Crystal; Space group; Case; Functional; Result
As2 B3 Ga2 N3; #8; substitutional Ge impurity at the As site (GeAs) (3-fold site), dopant: Ge, 25%; r2SCAN-L; density of states within about 0.4 eV of the Fermi energy 0.042 states/eV per atom
Co13Au2Ni12; Cm; close pair; r2SCAN; "density of states within about 0.4 eV of the Fermi energy 0.887 states/eV per atom; spin polarization P close to the Fermi level -69.58 %; total spin magnetic moment of the cell 32.66 Bohr magnetons; max. atomic spin moment ms 2.004 Bohr magnetons; pair interaction energy E_int (negative values indicate attraction) -0.100 eV"
titanium zinc nitride Ti4ZnN2; #63; neutral C interstitial defect (C(i)), simulation box of 42 atoms; PBEsol; density of states within about 0.4 eV of the Fermi energy 0.445 states/eV per atom
Na4AuCoO5; Cmcm; neutral Na vacancy (4-fold site), 44-atom cell; r2SCAN+rVV10; "total spin magnetic moment of the cell 17 Bohr magnetons; max. atomic spin moment ms 2.944 Bohr magnetons"